We ran r2SCAN on MoCo2Pt (I-4m2) and found that its resistivity times mean free path along worst axis is 20.0 ×10⁻¹⁶ Ω m² and its spin polarisation of current is -6 %. We ran r2SCAN on BiAu₆Pd₂ (C2/m, monoclinic) and found that its resistivity times mean free path along worst axis is 19.7 ×10⁻¹⁶ Ω m². When In₂Zn₂Sr (I4/mmm, tetragonal) is calculated with r2SCAN, the resistivity times mean free path along worst axis is 14.3 ×10⁻¹⁶ Ω m². We ran r2SCAN on CuNiLa (P6̄m2, hexagonal) and found that its resistivity times mean free path along worst axis is 17.0 ×10⁻¹⁶ Ω m². When AuCa₂SrBa (P4/mmm, tetragonal) is calculated with r2SCAN, the resistivity times mean free path along worst axis is 29.0 ×10⁻¹⁶ Ω m² and the spin polarisation of current is 6 %. We ran r2SCAN on Cu3Ag (C2/m) and found that its resistivity times mean free path along worst axis is 8.58 ×10⁻¹⁶ Ω m². When Sn₂IrZr₆ (P6̄2m, hexagonal) is calculated with r2SCAN, the resistivity times mean free path along worst axis is 29.4 ×10⁻¹⁶ Ω m². We ran r2SCAN on Pt₆Co₅Fe (Immm, orthorhombic) and found that its resistivity times mean free path along worst axis is 10.8 ×10⁻¹⁶ Ω m² and its spin polarisation of current is 66 %. When W₂NbTaB₄ (Pmm2, orthorhombic) is calculated with r2SCAN, the resistivity times mean free path along worst axis is 13.2 ×10⁻¹⁶ Ω m². We ran r2SCAN on LaCrAl11 (C2/m) and found that its resistivity times mean free path along worst axis is 35.6 ×10⁻¹⁶ Ω m². We ran r2SCAN on SnTi (Pnma, orthorhombic) and found that its resistivity times mean free path along worst axis is 56.2 ×10⁻¹⁶ Ω m². We ran r2SCAN on Ir₇Hf₃Si₄ (C2/m, monoclinic) and found that its resistivity times mean free path along worst axis is 31.3 ×10⁻¹⁶ Ω m². We ran r2SCAN on TiZrCSe (P6₃mc, hexagonal) and found that its resistivity times mean free path along worst axis is 53.5 ×10⁻¹⁶ Ω m². We ran r2SCAN on Zn₂Au₃Ba₂ (Cmcm, orthorhombic) and found that its resistivity times mean free path along worst axis is 25.7 ×10⁻¹⁶ Ω m². We ran r2SCAN on PdLaLiGe₂ (I4̄m2, tetragonal) and found that its resistivity times mean free path along worst axis is 17.6 ×10⁻¹⁶ Ω m². We ran r2SCAN on Ca6Rh2Pd (Immm) and found that its resistivity times mean free path along worst axis is 33.6 ×10⁻¹⁶ Ω m² and its spin polarisation of current is 10 %.